Computed values

crystal; system; theory; remark; result
bare wurtzite ZnO(10-10); ordered monolayer of the thiol C11H25NS (R-SH → RS* + H*, R = 11-aminoundecyl, H* on a surface anion), 4.47 molecules per nm², 3 per cell; rev-vdW-DF2; this kind of calculation missed its lab check; monolayer thickness (from the uncoated surface's top atom to the molecules', not counting H) 13.7 Å
gaseous InMeF(dmp); name: (3-dimethylaminopropyl)fluoro(methyl)indium; binary-encounter-Bethe (BEB) theory on G0W0 levels//ωB97X-D3(BJ); not checked against measurements; "total electron-impact ionization cross section at 70 eV 25.3 Å²; total electron-impact ionization cross section at 100 eV 25.0 Å²; total electron-impact ionization cross section at 200 eV 20.4 Å²; total electron-impact ionization cross section at 500 eV 12.3 Å²; total electron-impact ionization cross section at 1000 eV 7.56 Å²"
gaseous MnCp(CO)(NCMe); name: (acetonitrile)(carbonyl)(cyclopentadienyl)manganese; r2SCAN-D4//ωB97X-D3(BJ); a ground state's spin is unsure; electronic energy of the quintet relative to the triplet 0.77 eV
CH₃CHCHN(CH₃)CH₃ adsorbed on the NiSi (010) facet terminated by nickel and silicon (b axis shortest, c axis longest); -; rev-vdW-DF2; this method missed its lab check on binding energies; "harmonic free energy of adsorption at 10 Pa (200 °C) -0.41 eV; harmonic free energy of adsorption at 10 Pa (300 °C) -0.10 eV; harmonic free energy of adsorption at 10 Pa (400 °C) 0.22 eV"